According to r2SCAN+rVV10, a ferroelectric o-phase (Pca21) Hf0.5Zr0.5O2 (001) layer between two grounded Mo (110) contacts (8 cation planes thick, ordered alloy, at +1% biaxial strain, bcc Mo strained to fit the film, abrupt single-domain model, polarization counted from cubic fluorite, at the interface that the polarization points away from) (remark: not checked against measurements) has an areal number density of film Zr to electrode Mo contacts of 13.6 per nm², a shortest Zr(film)–Mo(electrode) distance of 2.93 angstrom and a mean contact distance between the film's zirconium and the electrode's molybdenum atoms of 3.40 angstrom.